Simulation summary

Ta<sub>2</sub>VCu [P4<sub>2</sub>/mmc] by HSE06 (remark: doubtful) => frequency of the highest optical mode at Γ in the computed cell 276.3 1/cm
BaSrCaF<sub>6</sub> [Imm2] by r2SCAN => frequency of the highest optical mode at Γ in the computed cell 348.9 1/cm, energy of mixing ΔE<sub>mix</sub> (reference states: Ba<sub>2</sub>CaF<sub>6</sub> and Sr<sub>2</sub>CaF<sub>6</sub>, both in space group Immm) 9.630 meV atom⁻¹
SbP<sub>3</sub>S<sub>2</sub>Se<sub>4</sub> [Cm] by MACE-MPA-0+D3(BJ) (machine-learned potential) => frequency of the highest optical mode at Γ in the computed cell 372.1 1/cm
MgVO<sub>2</sub> [C2/m], +1% uniaxial strain along [100] by PBEsol => frequency of the highest optical mode at Γ in the computed cell 560.4 1/cm, largest single-site spin moment (m<sub>max</sub>) 2.191 μ_B, energy difference ΔE with respect to the unstrained lattice 0.628 meV atom⁻¹, stress along the uniaxial loading direction (positive for tension) 2.435 GPa
Cd3In3P3SeS2 [Cm] by HSE06 => frequency of the highest optical mode at Γ in the computed cell 349.6 1/cm, energy of mixing ΔE<sub>mix</sub> (reference states: CdInPS and CdInPSe, both in space group R3m) 0.080 meV atom⁻¹
La<sub>2</sub>PtSi<sub>2</sub>Ge [Pmm2] by PET-OMat-S (machine-learned potential) => frequency of the highest optical mode at Γ in the computed cell 376.0 1/cm, energy of mixing ΔE<sub>mix</sub> (reference states: La<sub>2</sub>PtGe<sub>3</sub> and La<sub>2</sub>PtSi<sub>3</sub>, both in space group Pmm2) -6.827 meV atom⁻¹
Al<sub>4</sub>S<sub>4</sub>IClBr<sub>2</sub> [P1] by r2SCAN+D3(BJ) => frequency of the highest optical mode at Γ in the computed cell 555.5 1/cm, energy of mixing ΔE<sub>mix</sub> (reference states: Al<sub>2</sub>S<sub>2</sub>ClBr and Al<sub>2</sub>S<sub>2</sub>IBr, both in space group Cm) -1.217 meV atom⁻¹
Pb<sub>2</sub>SeS<sub>3</sub> [Pm] by PET-OMat-S (machine-learned potential) => frequency of the highest optical mode at Γ in the computed cell 463.0 1/cm
Sc<sub>7</sub>InO<sub>12</sub> [Pm] by PBEsol => frequency of the highest optical mode at Γ in the computed cell 661.6 1/cm
AlInSb<sub>2</sub> [P-4m2] by r2SCAN => frequency of the highest optical mode at Γ in the computed cell 311.4 1/cm, energy of mixing ΔE<sub>mix</sub> (reference states: InSb and AlSb, both in space group F-43m) 8.947 meV atom⁻¹
In<sub>2</sub>Ga<sub>2</sub>As<sub>2</sub>PSb [Cmm2] by PBEsol => frequency of the highest optical mode at Γ in the computed cell 305.6 1/cm, energy of mixing ΔE<sub>mix</sub> (reference states: In<sub>2</sub>Ga<sub>2</sub>P<sub>3</sub>Sb and In<sub>2</sub>Ga<sub>2</sub>As<sub>3</sub>Sb, both in space group Cmm2) 2.510 meV atom⁻¹
RbBeBr<sub>2</sub>Cl [Cmc2<sub>1</sub>] by r2SCAN => frequency of the highest optical mode at Γ in the computed cell 559.3 1/cm, energy of mixing ΔE<sub>mix</sub> (reference states: RbBeCl<sub>3</sub> and RbBeBr<sub>3</sub>, both in space group Cmc21) -2.324 meV atom⁻¹
InAlGaP<sub>2</sub>Sb [Cm] by r2SCAN => frequency of the highest optical mode at Γ in the computed cell 416.1 1/cm, energy of mixing ΔE<sub>mix</sub> (reference states: InGa<sub>2</sub>P<sub>2</sub>Sb and InAl<sub>2</sub>P<sub>2</sub>Sb, both in space group Cm) 11.24 meV atom⁻¹
LuInO<sub>2</sub>F<sub>2</sub> [Pc] by r2SCAN+D4 => frequency of the highest optical mode at Γ in the computed cell 635.3 1/cm
Pb<sub>2</sub>CdSe<sub>3</sub> [C2/m] by r2SCAN => frequency of the highest optical mode at Γ in the computed cell 155.4 1/cm
ZrRu<sub>2</sub>Ge [Fm-3m] by PET-OMat-S (machine-learned potential) => frequency of the highest optical mode at Γ in the computed cell 247.5 1/cm
ZnGaSbS [Cm] by PET-OMat-S (machine-learned potential) => frequency of the highest optical mode at Γ in the computed cell 290.2 1/cm
In2AlN3 [Pm] by PBEsol => frequency of the highest optical mode at Γ in the computed cell 678.8 1/cm
LaFeMnSi<sub>2</sub> [F222] by PET-OMat-S (machine-learned potential) => frequency of the highest optical mode at Γ in the computed cell 388.6 1/cm
TiSeHI [Cm] by r2SCAN+D3(BJ) => frequency of the highest optical mode at Γ in the computed cell 957.4 1/cm
Mg<sub>3</sub>Zn<sub>2</sub>S<sub>2</sub>SeTe<sub>2</sub> [Cm] by PBEsol => frequency of the highest optical mode at Γ in the computed cell 350.9 1/cm, energy of mixing ΔE<sub>mix</sub> (reference states: Zn<sub>5</sub>S<sub>2</sub>SeTe<sub>2</sub> and Mg<sub>5</sub>S<sub>2</sub>SeTe<sub>2</sub>, both in space group Cm) 40.66 meV atom⁻¹
In4Ge2TeS [I-4] by SOGGA => frequency of the highest optical mode at Γ in the computed cell 242.8 1/cm
SiGe<sub>3</sub> [Imm2] by r2SCAN => frequency of the highest optical mode at Γ in the computed cell 398.8 1/cm, mixing energy relative to Si and Ge in the P63/mmc structure 7.288 meV atom⁻¹
HfTa<sub>2</sub>C<sub>2</sub> [C2/m] by PET-OMAD-S (machine-learned potential) => frequency of the highest optical mode at Γ in the computed cell 694.9 1/cm